DFT results

SrCa2Te3 in P-3m1
functional: PET-OMAD-S (machine-learned potential)
shear modulus (Hill average): 23.54 GPa
Young's modulus (Hill average): 57.68 GPa
elastic constant C11: 63.79 GPa
elastic constant C12: 16.52 GPa
elastic constant C13: 23.81 GPa
elastic constant C33: 59.18 GPa

ZrNi5Al4 in P4/mmm
functional: PET-OMat-S (machine-learned potential)
shear modulus (Hill average): 54.38 GPa
Young's modulus (Hill average): 145.5 GPa
elastic constant C11: 171.9 GPa
elastic constant C12: 140.6 GPa
elastic constant C13: 130.2 GPa
elastic constant C33: 206.2 GPa

In2Ga2SSe3 in Pm
functional: PET-OMat-S+D3(BJ) (machine-learned potential)
shear modulus (Hill average): 17.27 GPa
Young's modulus (Hill average): 43.47 GPa
Poisson's ratio (Hill average): 0.258

Mg2InRu3Co6C3 in C2/m
functional: PET-OMat-S (machine-learned potential)
shear modulus (Hill average): 112.8 GPa
Young's modulus (Hill average): 282.8 GPa
highest zone-centre vibration of the computed cell: 737.6 cm⁻¹
energy of mixing from MgRuCo2C and InRuCo2C in the P4/mmm structure: -5.443 meV/atom
Poisson's ratio (Hill average): 0.253
longitudinal speed of sound in a polycrystal: 6.531 km/s

LiBaInCl6 in P312
functional: PBEsol
shear modulus (Hill average): 9.82 GPa
Young's modulus (Hill average): 26.23 GPa
elastic constant C11: 41.70 GPa
elastic constant C12: 20.79 GPa
elastic constant C13: 20.28 GPa

KNaLiRhH6 in F-43m
functional: r²SCAN
shear modulus (Hill average): 25.15 GPa
Young's modulus (Hill average): 61.80 GPa
highest zone-centre vibration of the computed cell: 1874 cm⁻¹
energy of mixing from Na2LiRhH6 and K2LiRhH6 in the Fm-3m structure: 15.54 meV/atom
Poisson's ratio (Hill average): 0.229
longitudinal speed of sound in a polycrystal: 5.077 km/s

Ti2Au2AlIn in Amm2
functional: SevenNet-0 (machine-learned potential)
shear modulus (Hill average): 25.69 GPa
Young's modulus (Hill average): 72.67 GPa
energy of mixing from TiAuAl and TiAuIn in the P63/mmc structure: 14.56 meV/atom
Poisson's ratio (Hill average): 0.414
longitudinal speed of sound in a polycrystal: 4.200 km/s
transverse speed of sound in a polycrystal: 1.606 km/s

LaAuAsH in P3m1
functional: PBEsol
shear modulus (Hill average): 48.79 GPa
Young's modulus (Hill average): 123.6 GPa
elastic constant C11: 188.6 GPa
elastic constant C12: 67.00 GPa
elastic constant C13: 54.19 GPa

Cs2YbBr3Cl in Immm
functional: PBEsol
shear modulus (Hill average): 8.30 GPa
Young's modulus (Hill average): 21.72 GPa
highest zone-centre vibration of the computed cell: 241.2 cm⁻¹
energy of mixing from Cs2YbCl4 and Cs2YbBr4 in the I4/mmm structure: -10.88 meV/atom
Poisson's ratio (Hill average): 0.308
longitudinal speed of sound in a polycrystal: 2.570 km/s

wolframite-type MgMoO4 in P2/c
functional: MACE-MPA-0 (machine-learned potential)
shear modulus (Hill average): 49.50 GPa
Young's modulus (Hill average): 131.0 GPa
Poisson's ratio (Hill average): 0.324

Bi2SeSCl2 in Pmc2_1
functional: PET-OMat-S+D3(BJ) (machine-learned potential)
shear modulus (Hill average): 9.67 GPa
Young's modulus (Hill average): 25.49 GPa
highest zone-centre vibration of the computed cell: 269.4 cm⁻¹
Poisson's ratio (Hill average): 0.319

HfSi2C3 in Imm2
functional: r²SCAN
shear modulus (Hill average): 81.55 GPa
Young's modulus (Hill average): 214.6 GPa
Poisson's ratio (Hill average): 0.316
longitudinal speed of sound in a polycrystal: 6.966 km/s
transverse speed of sound in a polycrystal: 3.613 km/s
elastic Debye temperature: 526.0 K

Sr2LiAg3Al2Se8 in P2
functional: SevenNet-0 (machine-learned potential)
remark: doubtful: it relaxed to a cell whose proportions differ from the given one's by over 8%
shear modulus (Hill average): 9.68 GPa
Young's modulus (Hill average): 26.29 GPa
highest zone-centre vibration of the computed cell: 332.5 cm⁻¹
energy of mixing from SrAg2AlSe4 and SrLi2AlSe4 in the I222 structure: -1.362 meV/atom
Poisson's ratio (Hill average): 0.357
longitudinal speed of sound in a polycrystal: 3.028 km/s

In3Al2PSb4 in Cm
functional: MACE-MPA-0 (machine-learned potential)
shear modulus (Hill average): 21.02 GPa
Young's modulus (Hill average): 55.07 GPa
Poisson's ratio (Hill average): 0.310
Vickers hardness (empirical estimate): 3.173 GPa
longitudinal speed of sound in a polycrystal: 3.940 km/s
transverse speed of sound in a polycrystal: 2.066 km/s

In9GaSnPb in Pmm2
functional: PET-OMAD-S (machine-learned potential)
remark: doubtful: it relaxed to a cell whose proportions differ from the given one's by over 8%
shear modulus (Hill average): 5.14 GPa
Young's modulus (Hill average): 14.83 GPa
highest zone-centre vibration of the computed cell: 111.5 cm⁻¹
energy of mixing from In9GaSn2 and In9GaPb2 in the Pmmm structure: 0.093 meV/atom
Poisson's ratio (Hill average): 0.442
longitudinal speed of sound in a polycrystal: 2.523 km/s

ScNi2Cu4 in I4/mmm
functional: PET-OMat-S (machine-learned potential)
shear modulus (Hill average): 46.96 GPa
Young's modulus (Hill average): 126.5 GPa
elastic constant C11: 186.1 GPa
elastic constant C12: 138.6 GPa
elastic constant C13: 85.73 GPa
elastic constant C33: 251.0 GPa

Zr2TiPt4Si4 in Immm
functional: PET-OMat-S (machine-learned potential)
shear modulus (Hill average): 76.96 GPa
Young's modulus (Hill average): 201.9 GPa
highest zone-centre vibration of the computed cell: 460.4 cm⁻¹
energy of mixing from Zr3Pt4Si4 and Ti3Pt4Si4 in the Immm structure: 46.22 meV/atom
Poisson's ratio (Hill average): 0.312
longitudinal speed of sound in a polycrystal: 5.193 km/s

WPd7 in I4/mmm
functional: EAM (force field)
shear modulus (Hill average): 38.54 GPa
Young's modulus (Hill average): 107.7 GPa
elastic constant C11: 198.6 GPa
elastic constant C12: 156.0 GPa
elastic constant C13: 164.8 GPa
elastic constant C33: 199.3 GPa

VIr2Se6 in C2/m
functional: SevenNet-0 (machine-learned potential)
shear modulus (Hill average): 29.33 GPa
Young's modulus (Hill average): 78.58 GPa
highest zone-centre vibration of the computed cell: 238.9 cm⁻¹
Poisson's ratio (Hill average): 0.340
longitudinal speed of sound in a polycrystal: 3.768 km/s
transverse speed of sound in a polycrystal: 1.858 km/s

MnFe3Co10 in Pm
functional: MEAM (force field)
shear modulus (Hill average): 74.10 GPa
Young's modulus (Hill average): 196.8 GPa
highest zone-centre vibration of the computed cell: 278.5 cm⁻¹
energy of mixing from Mn2Co5 and Fe2Co5 in the R-3m structure: -2.900 meV/atom
Poisson's ratio (Hill average): 0.328
longitudinal speed of sound in a polycrystal: 5.822 km/s

MgTiCuIn in P4mm
functional: PET-OMat-S (machine-learned potential)
shear modulus (Hill average): 39.72 GPa
Young's modulus (Hill average): 101.4 GPa
elastic constant C11: 120.4 GPa
elastic constant C12: 56.65 GPa
elastic constant C13: 53.17 GPa
elastic constant C33: 115.2 GPa

Al2InGaN4 in I-4
functional: MACE-MPA-0 (machine-learned potential)
shear modulus (Hill average): 95.07 GPa
Young's modulus (Hill average): 241.8 GPa
energy of mixing from In3GaN4 and Al3GaN4 in the I-42m structure: 14.3 meV/atom
Poisson's ratio (Hill average): 0.272
Vickers hardness (empirical estimate): 14.36 GPa
longitudinal speed of sound in a polycrystal: 7.727 km/s

Ta2W3Mo4 in P-3m1
functional: PBEsol
shear modulus (Hill average): 127.3 GPa
Young's modulus (Hill average): 331.9 GPa
elastic constant C11: 445.7 GPa
elastic constant C12: 186.3 GPa
elastic constant C13: 216.7 GPa
elastic constant C33: 407.3 GPa

Ca2AgCu2 in C2/c
functional: MACE-MPA-0 (machine-learned potential)
shear modulus (Hill average): 16.70 GPa
Young's modulus (Hill average): 44.11 GPa
Poisson's ratio (Hill average): 0.321
longitudinal speed of sound in a polycrystal: 3.641 km/s
transverse speed of sound in a polycrystal: 1.870 km/s
elastic Debye temperature: 222.8 K